MgBrCl [No. 164] by r2SCAN+rVV10 → computed ΔE (lowest direct gap − fundamental gap, free-standing 1L) 0.00 eV, isolated-layer ionization energy IE (work function if metallic) 7.63 eV, vacuum level difference across the freestanding monolayer 0.11 eV, computed E_g(monolayer) − E_g(bulk) 0.42 eV, net magnetic moment per unit area of a freestanding monolayer 0 μB per nm²